PBEsol on HSE06 geometries run on wurtzite ZnO, point defect Au_Zn, charge +2, spin 1/2, about Cs symmetry, nucleus: Zn with 4 O at 1.94 to 2.01 Å, 2.01 Å from the atom with the most spin, mean of 2 alike finished: zinc-67 nuclear quadrupole coupling constant (NQCC) = 11.4 MHz, spin-up minus spin-down electron count in the atom's Voronoi cell = 0.016 electrons
DD-PBE0 on HSE06 geometries run on InGaZnO₄ (P2/m, no. 10), point defect Se_O, Ga and Zn ordered in rows, charge +1, spin 1/2, on the O site with 2 Ga and 2 Zn at a mean 2.03 Å, about Cs symmetry, nucleus: Zn with 4 O at 1.90 to 2.03 Å and 1 Se at 2.51 Å, 2.51 Å from the atom with the most spin (remark: this charge is never the stable one) finished: zinc-67 nuclear quadrupole coupling constant (NQCC) = -10.1 MHz, spin-up minus spin-down electron count in the atom's Voronoi cell = 0.045 electrons